| Formula | Space group | Case | Functional | Remark | Specific surface energy [J/m^2] |
|---|---|---|---|---|---|
| InAg | P2_1/m | (100) facet, 13.0 Å thin film | MS-PBEl | doubtful: it includes the strain energy of another functional's geometry | 0.52 |